First-principles data

| compound | case | theory | remark | log₁₀ of the net reaction rate per surface site (s⁻¹) at 150 °C, side reactions ignored | log₁₀ of the net reaction rate per surface site (s⁻¹) at 250 °C, side reactions ignored | log₁₀ of the net reaction rate per surface site (s⁻¹) at 350 °C, side reactions ignored |
|---|---|---|---|---|---|---|
| a-SiO2 slab with 4.1 surface OH per nm² | reaction O-[C3H9Si]* + MoCp2H2 → O-MoH(C5H5)2* + [C3H9Si]H (MoCp2H2 = bis(cyclopentadienyl)dihydridomolybdenum) at a full inhibitor layer of (dimethylamino)trimethylsilane (bound by SiMe3(NMe2) + H* → SiC3H9* + C2H7N; 2.8 per nm²), 1.45 nm² cell, gas at 10 Pa | transition-state theory on ωB97M-V//r2SCAN+rVV10 | not checked against measurements; a spectator ligand has slipped on or left its metal; one patch of a glass that a learned potential made; the slab has a lower form; with estimated vibrations | -36.4 | -29.5 | -24.8 |